Calculated properties

The (010) surface of Cu2GeSe3 [Cc] (17.9 Å film) was studied in DFT-r2SCAN, where its specific surface energy equals 0.42 J/m^2. the (110) body-centered cubic Mo surface (13.4 Å film) was studied in revPBE (remark: doubtful: it includes the strain energy of another functional's geometry), where its specific surface energy equals 2.74 J/m^2. Experiment gives Mo (bcc, Im-3m) a mean surface energy of 2.2 J/m².